{"compound": "ordered HfS1.5Se0.5", "space_group": "Pm", "system": "(100) in-plane biaxial strain of -0.75%", "method": "r2SCAN+D3(BJ)", "remark": "without LO-TO splitting", "highest zone-center phonon [cm-1]": 330}